First-principles data

## reaction Ru(dmbd)(CO)3* + O* → Ru(CO)3* + CH3C(CH2)C(CH3)CH2O* on Ru(10-15) precovered with 5.9 O per nm², 1.69 nm² cell, dmbd: 2,3-dimethylbutadiene
harmonic transition-state theory on r²SCAN+rVV10//rev-vdW-DF2 results
remark: the same calculation in rev-vdW-DF2 missed its lab check on clean surfaces' barriers; the layer rearranges into a higher form than its reference, and a lower one may exist; the search may have missed a lower arrangement of the layer; only an estimate, as no saddle converged; may be too fast, as any rise to the separated fragments isn't counted
log10 of the forward reaction rate per site in s⁻¹ at unit coverages and 200 °C: -9.3
log10 of the forward reaction rate per site in s⁻¹ at unit coverages and 300 °C: -4.6
log10 of the forward reaction rate per site in s⁻¹ at unit coverages and 400 °C: -1.4

## reaction Ni(EtCp)2* → Ni(cyclo[C(CHCH3)CHCHCHCH])(EtCp)* + H* on Al-terminated Ni2Al3(10-11)
harmonic transition-state theory on rev-vdW-DF2 results
remark: this method missed its lab check on barriers
decadic logarithm of the forward rate coefficient in s⁻¹ at 200 °C: 3.5
decadic logarithm of the forward rate coefficient in s⁻¹ at 300 °C: 5.3
decadic logarithm of the forward rate coefficient in s⁻¹ at 400 °C: 6.5
log10 of the backward rate constant in site⁻¹ s⁻¹ at 300 °C and unit coverages: -19.6
log10 of the reactive sticking probability at 300 °C: 0.0

## the reaction Al(N(CH3)2)(CH3)2* → Al(N(CH3)2)(CH3)* + CH3* on Al-terminated D023-ZrAl3(110)
harmonic transition-state theory on rev-vdW-DF2 results
remark: this method missed its lab check on barriers; no saddle, as the path falls straight to the products
decadic logarithm of the forward rate coefficient in s⁻¹ at 200 °C: 13.0
decadic logarithm of the forward rate coefficient in s⁻¹ at 300 °C: 13.1
decadic logarithm of the forward rate coefficient in s⁻¹ at 400 °C: 13.1
log10 of the backward rate constant in site⁻¹ s⁻¹ at 300 °C and unit coverages: 10.3
log10 of the reactive sticking probability at 300 °C: 0.0

## the reaction Hf(N(CH3)2)2(NH3)(Cp)* → Hf(N(CH3)2)(NH3)(Cp)* + N(CH3)2* on Hf/N-terminated HfN(100)
harmonic transition-state theory on optB88-vdW//rev-vdW-DF2 results
remark: the same calculation in rev-vdW-DF2 missed its lab check on barriers; the barrier may be too low, as DFT didn't follow the whole path
decadic logarithm of the forward rate coefficient in s⁻¹ at 200 °C: 4.5
decadic logarithm of the forward rate coefficient in s⁻¹ at 300 °C: 6.0
decadic logarithm of the forward rate coefficient in s⁻¹ at 400 °C: 7.0
log10 of the backward rate constant in site⁻¹ s⁻¹ at 300 °C and unit coverages: 3.4

## elementary step Hf(CH$_3$O)* → CH$_3$O* + Hf* on an Si-terminated HfSi(210) slab (lattice setting b < c < a)
harmonic transition-state theory on optB88-vdW//rev-vdW-DF2 results
remark: the same calculation in rev-vdW-DF2 missed its lab check on barriers; the saddle has no imaginary mode on a rigid slab
decadic logarithm of the forward rate coefficient in s⁻¹ at 200 °C: -2.5
decadic logarithm of the forward rate coefficient in s⁻¹ at 300 °C: 0.2
decadic logarithm of the forward rate coefficient in s⁻¹ at 400 °C: 2.1
log10 of the backward rate constant in site⁻¹ s⁻¹ at 300 °C and unit coverages: 7.9

## reaction IrCp(CO)2* → IrCp(CO)* + CO* on Ir(111) precovered with 1.9 (Cp) per nm², periodic surface cell of 1.61 square nanometres
harmonic transition-state theory on optB88-vdW//rev-vdW-DF2 results
remark: the same calculation in rev-vdW-DF2 missed its lab check on clean surfaces' barriers; an adsorbate's ring lies on the surface, and has nearly left its metal; the layer has a lower arrangement that the search missed; may be too fast, as any rise to the separated fragments isn't counted
decadic logarithm of the forward rate coefficient in s⁻¹ at 200 °C: 13.0
decadic logarithm of the forward rate coefficient in s⁻¹ at 300 °C: 13.1
decadic logarithm of the forward rate coefficient in s⁻¹ at 400 °C: 13.1

## Al(CH3CH(CH2)CH3)3* + RuF5* → Al(CH3CH(CH2)CH3)3F* + RuF4* on the Al/Ru-terminated RuAl(110) surface
harmonic transition-state theory on rev-vdW-DF2 results
remark: this method missed its lab check on barriers; close to its periodic image, so may depend on the cell's size; further bonds break past the saddle
log10 of the forward reaction rate per site in s⁻¹ at unit coverages and 200 °C: 7.7
log10 of the forward reaction rate per site in s⁻¹ at unit coverages and 300 °C: 8.4
log10 of the forward reaction rate per site in s⁻¹ at unit coverages and 400 °C: 9.0
log10 of the backward rate constant in site⁻¹ s⁻¹ at 300 °C and unit coverages: 1.9

## the reaction Ni(iPr-amd)* + H* → Ni* + HiPr-amd* on Al-terminated NiAl(100), HiPr-amd: N,N'-diisopropylacetamidine, iPr-amd: N,N'-diisopropylacetamidinate
harmonic transition-state theory on optB88-vdW//rev-vdW-DF2 results
remark: the same calculation in rev-vdW-DF2 missed its lab check on barriers
log10 of the forward reaction rate per site in s⁻¹ at unit coverages and 200 °C: -2.1
log10 of the forward reaction rate per site in s⁻¹ at unit coverages and 300 °C: 0.6
log10 of the forward reaction rate per site in s⁻¹ at unit coverages and 400 °C: 2.5
log10 of the backward rate constant in site⁻¹ s⁻¹ at 300 °C and unit coverages: 4.6